| compound | functional | K0 [GPa] | observed |
|---|---|---|---|
| beta-silicon carbide | revPBE | 207 | bulk modulus = 218 GPa (3C, XRD) |